## [Hf(OH)4(H2O)2](aq) + C5H9NO4 ⇌ [Hf(C5H7NO4)(OH)2(H2O)2](aq) + 2 H2O, ligand, in any protonation state: L-glutamate
PBE0-D3(BJ)/SMD//B3LYP-D4 with 12 explicit outer waters results
remark: not checked against measurements, and ωB97M-V/SMD's mean absolute error on binding constants is 2.5 log units
log10 of the equilibrium constant at 25 °C: 7.1

## HfZrO4 (Pc), complex of an O-site vacancy and a Ga dopant on a Hf site, polar orthorhombic phase, Hf and Zr in alternate (001) planes, charge +2, spin 1/2, on the O site with 2 Hf and 1 Zr at a mean 2.11 Å, about C1 symmetry, nucleus: Ga with 5 O at 1.88 to 2.12 Å, part of the defect, 2.01 Å from the atom with the most spin
r2SCAN on HSE06 geometries results
remark: the isotropic part lacks core polarization; in a test radical the isotropic part was over 25% off the all-electron value
isotropic ⁶⁹Ga hyperfine coupling a: -65.6 MHz
axial ⁶⁹Ga hyperfine coupling b (A∥ = a + 2b): -1.24 MHz

## MgO (Fm-3m), complex of an O-site vacancy and a Ti dopant on a Mg site, charge -1, spin 3/2, about C4v symmetry, nucleus: O with 6 Mg at 2.09 to 2.13 Å, 4.5 Å from the atom with the most spin, mean of 4 alike
r2SCAN on HSE06 geometries results
remark: in a test radical the isotropic part was over 25% off the all-electron value
isotropic ¹⁷O hyperfine coupling a: 2.39 MHz
axial ¹⁷O hyperfine coupling b (A∥ = a + 2b): 0.17 MHz

## In2O3 (Ia-3) doped on In sites at an atomic ratio B/(B + In) = 6.25% (1.9×10²¹ cm⁻³), neutral impurity under periodic boundary conditions, site surrounded by 6 O, site-symmetry group 1, cell held at the undoped r2SCAN lattice, without spin-orbit coupling
LAK on r2SCAN geometries results
remark: not checked against measurements; another form is close in energy, and other methods may prefer it
band velocity relative to the undoped band's (corrected for the array's band folding, conduction band, at the level that one electron per dopant would reach): 0.97
spectral weight kept by the unfolded band (conduction band, at the level that one electron per dopant would reach): 87 %
share of the band on B (conduction band, at the level that one electron per dopant would reach): 0.6 %
share of the band on the replaced atom before doping (conduction band, at the level that one electron per dopant would reach): 3.4 %

## cubic ZnS, Mg dopant on a Zn site
r²SCAN results
Bader charge of the Mg atom (defect charge 0): 1.67 e

## oxygen vacancy in amorphous In–Ta–O (In:Ta = 5:1), mean over 4 O sites surrounded by 3 In, E_F at the conduction-band minimum, referenced to ½O2
HSE results
remark: a learned potential made the glass; not checked against measurements; single trapped electrons weren't searched, and may be lower in hybrids
formation energy (charge +2): 3.05 eV

## In-Ga-Zn oxide (amorphous, 1:2:1 metal atomic ratio), H atom (of a hydroxyl; nearest O at 1.016 and 1.58 Å; its O has Ga at 1.87 Å (which has 4 O), Ga at 1.89 Å (5 O)) at interstitial H (charge +1; as a hydroxyl; nearest metals Ga at 2.3 Å, Ga at 2.6 Å, In at 2.7 Å, Ga at 2.8 Å and In at 3.0 Å)
r²SCAN results
remark: such values missed their lab check, which had only other elements; a learned potential made the glass
quadrupole coupling C_Q of ²H: 0.159 MHz
field-gradient asymmetry η: 0.11

## TiN(111), with a full layer of NH in the places of the next N, C atom (bonded to 2 C and O) of intact adsorbed hexafluoroacetylacetone (enol), coverage 1.08 per nm²
RPBE ΔSCF on r2SCAN+rVV10 geometries results
remark: not checked against measurements; an idealized termination; a bond of the surface opens
core-level C 1s binding-energy shift (relative to C bonded to O and 2 C in gaseous Hhfac, 1.23, 1.43 and 1.54 Å from its heavy neighbours, after adding the adsorbate-free surface's work function): -5.63 eV

## gas-phase dissociative ionization e⁻ + MnMe(CO)3 → MnMe(CO)2 + CO⁺ + 2 e⁻
CCSD(T)//ωB97X-D3(BJ) results
remark: not checked against measurements; some of this molecule's thresholds have a large triples correction; a ground state's spin is unsure
thermochemical threshold energy at 0 K: 15.26 eV

## elementary step Mo(C6H6)2(ads) → Mo(cyclo[CCHCHCHCHCH])(C6H6)(ads) + H(ads) on Mo(321) precovered with 1.2 C6H6 nm⁻², lateral cell area: 1.67 nm²
r2SCAN+rVV10//rev-vdW-DF2 results
remark: the same calculation in rev-vdW-DF2 missed its lab check on clean surfaces' barriers; DFT didn't follow the whole path
energy of the transition state relative to the gas-phase reactant: -4.72 eV

## bare (100) surface of ZrN, ordered monolayer of the thiol C12H26S (R-SH → RS* + ½ H2, R = dodecyl)
BEEF-vdW on rev-vdW-DF2 geometries results
remark: this kind of calculation missed its lab check
packing density with the lowest energy per molecule (out of 3.18, 3.82 and 4.77): 4.77 molecules/nm²

## reaction WO2Cl2(g) + 3/2 HCHO(g) → W(s) + 3/2 CO2(g) + 2 HCl(g) + 1/2 H2O(g)
r2SCAN+rVV10//rev-vdW-DF2 results
remark: this method missed its lab check, putting depositions too far uphill
electronic reaction energy: 0.13 eV
reaction free energy with each gas at 1 bar (200 °C): -0.68 eV
reaction free energy with each gas at 1 bar (300 °C): -0.84 eV
reaction free energy with each gas at 1 bar (400 °C): -1.00 eV